DFT results

When the cesium hydrosulfide(101) surface (I4/m) (d_slab = 18.0 Å) is calculated with rMS-RPBEl (remark: doubtful: it includes the strain energy of another functional's geometry), the specific surface energy is 0.08 J m⁻². When ordered Sr2Mg0.5Zn0.5As2 (Cm) is calculated with HSE06, the density is 4.377 g/cm³, the average nearest-neighbour interatomic distance is 2.816 Å, the length of lattice vector a is 16.69 Å, the b is 4.393 Å, the length of lattice vector c is 7.660 Å and the angle between the a and c axes of the conventional cell is 90.81 deg.